- BiMg₅Rh₆ [Cmmm, orthorhombic]: DFT-HSE06 computed band gap 0.00 eV
- Cr₄Fe [C2/m, monoclinic], (100) slab, d_slab = 11.5 Å: DFT-PBEsol nearest-neighbor distance averaged over all atoms 2.364 Å, height difference between the highest and lowest nuclei in the film 10.15 Å, shortest interatomic contact 2.324 Å
- Ag₅Mg₄Zr [P4/mmm, tetragonal], (110) slab, d_slab = 9.0 Å: PET-OMat-S (machine-learned potential) surface energy 0.91 J m-2
- Cd₅HgS₄Te₂ [P1, triclinic], As-for-S substitution (As_S) (site 3 of 4), on 1 of 16 sublattice sites: r2SCAN+SOC (remark: doubtful: it includes the strain energy of another functional's geometry) energy of substitution 1.97 eV
- Ti3NbAl2C2 [P3m1]: DFT-PBEsol mean density of states in a window of roughly ±0.4 eV centred on E_F 0.388 states/eV per atom
- AlSc₅Zn₄ [P4/mmm, tetragonal], (101) slab, d_slab = 13.0 Å: PET-OMat-S (machine-learned potential) surface energy 1.37 J m-2
- CdHg3S2Te2 [Amm2], neutral Hg vacancy (site 2 of 2), 32-atom cell, from the pure elements: DFT-r2SCAN defect formation enthalpy ΔH_f 1.38 eV
- Al₇As₂Sb₅ [Cm, monoclinic], neutral Al vacancy (V_Al) (site 2 of 7), supercell of 42 atoms: DFT-r2SCAN average nearest-neighbor outward relaxation at the defect site -0.203 Å, maximum displacement of a host atom from its unrelaxed position 0.259 Å
- Au₂KNaSe₂ [Amm2, orthorhombic], neutral Au antisite on the K site (Au_K), supercell of 24 atoms: DFT-r2SCAN average nearest-neighbor outward relaxation at the defect site -0.161 Å, maximum displacement of a host atom from its unrelaxed position 0.631 Å
- CuSe₃TlZr [Cmcm, orthorhombic], neutral Se vacancy (V_Se) (4-fold site), supercell of 36 atoms: DFT-HSE06 computed largest spacing between adjacent energy levels near the Fermi level 1.246 eV, computed highest occupied to lowest unoccupied eigenvalue gap 1.246 eV
- Pb₅SSe₃Te [Cm, monoclinic]: HISS computed E_g (direct) 1.033 eV
- AsGa₄In₃Sb₆ [P1, triclinic], neutral As antisite on the Ga site (As_Ga) (site 1 of 4), supercell of 28 atoms: DFT-HSE06 computed largest spacing between adjacent energy levels near the Fermi level 0.351 eV, computed highest occupied to lowest unoccupied eigenvalue gap 0.351 eV
- AlCCr₂ [R3m, rhombohedral], (112̄0) slab, d_slab = 8.4 Å: DFT-PBEsol total magnetic moment per atom 0.39 μB per atom
- PtSSe₃Zr [Cm, monoclinic], nanosheet, 1-layer-thick film: HSE06+D3 (remark: doubtful) ionization potential 5.90 eV
- As₂Rh₂Sr [I4/mmm, tetragonal], (100) slab, d_slab = 6.0 Å: MGGAC mean density of states in a window of roughly ±0.2 eV centred on E_F 0.644 states/eV per atom
- BiC₂GeHf₄ [P6̄m2, hexagonal], (112̄0) slab, d_slab = 8.3 Å: DFT-HSE06 work function φ 3.86 eV
- O1-NiO₂, Na-for-Ni substitution (Na_Ni), on 1 of 9 sublattice sites: r2SCAN+D3(BJ) cell length a 2.823 Å, avg. dopant–NN distance (6 neighbors) 2.103 Å, relative change in volume per atom -4.222 %
- Pb8S7Se [Cmmm]: DFT-HSE06 computed largest spacing between adjacent energy levels near the Fermi level 0.666 eV, computed highest occupied to lowest unoccupied eigenvalue gap 0.666 eV
- Co₂CuTi₃ [P4/mmm, tetragonal], (110) slab, d_slab = 6.3 Å: DFT-PBEsol computed band gap 0.00 eV
- hexagonal GaInO₃, Ru-for-Ga substitution (Ru_Ga), on 1 of 6 sublattice sites: DFT-r2SCAN cell length a 3.350 Å, c 12.05 Å, avg. dopant–NN distance (5 neighbors) 2.035 Å, relative change in volume per atom 1.809 %
- Cu₃Ge₄La₂Mn [C222, orthorhombic], Si-for-Ge substitution (Si_Ge) (site 1 of 3), on 1 of 12 sublattice sites: DFT-PBEsol energy of substitution -0.03 eV
- NbPtSi [Pnma, orthorhombic], Fe-for-Pt substitution (Fe_Pt), on 1 of 8 sublattice sites: DFT-r2SCAN mean density of states in a window of roughly ±0.4 eV centred on E_F 0.503 states/eV per atom
- stannite-type Cu₂GeTe₄Zn: DFT-r2SCAN cell length a 6.027 Å, c 12.00 Å; vs experimental value: a = 5.954 Å (reported as stannite, Cu/Zn disorder likely, X-ray diffraction)
- Au₂Sn₃ [R3̄c, rhombohedral], (101̄1) slab, d_slab = 11.7 Å: DFT-HSE06 (remark: doubtful: it includes the strain energy of another functional's geometry) surface energy 0.44 J m-2
- CuMgNiY [F4̄3m, cubic], (110) slab, d_slab = 4.6 Å: DFT-PBEsol work function φ 2.95 eV
- Au₅FePd₆ [Cmmm, orthorhombic]: SevenNet-0 (machine-learned potential) cell volume per atom 16.3 Å³/atom
- H₈CdC₄N₆S₄ [P1̄, triclinic]: r2SCAN+D3(BJ) computed largest spacing between adjacent energy levels near the Fermi level 3.871 eV, computed highest occupied to lowest unoccupied eigenvalue gap 3.871 eV
- Ca2HfPt7P3 [I-4m2], neutral Pt vacancy (site 4 of 4), 26-atom cell, from the pure elements: DFT-HSE06 (remark: doubtful: it includes the strain energy of another functional's geometry) defect formation enthalpy ΔH_f 1.97 eV
- Ge₃MoSiV [Cm, monoclinic]: PET-OMat-S (machine-learned potential) G_Hill 117.1 GPa, modulus of elasticity (Hill average) 279.3 GPa, max. Γ phonon freq. (computed cell) 308.4 1/cm, alloy formation enthalpy from the Cmme parent compounds VMoGe₄ and VMoSi₄ 27.48 meV per atom, polycrystalline Poisson's ratio ν (Hill average) 0.193, longitudinal sound velocity v_l (polycrystalline) 6.440 km/s
- PtSTe [P2₁/m, monoclinic], neutral Pt vacancy (V_Pt), supercell of 24 atoms: DFT-PBEsol mean density of states in a window of roughly ±0.4 eV centred on E_F 0.355 states/eV per atom
- Bi₂CeLi₃ [P3̄m1, trigonal], (101̄0) slab, d_slab = 12.1 Å: DFT-r2SCAN CBM depth below vacuum 3.55 eV
- Co4AgAl5 [P4/mmm]: DFT-r2SCAN mean density of states in a window of roughly ±0.4 eV centred on E_F 0.429 states/eV per atom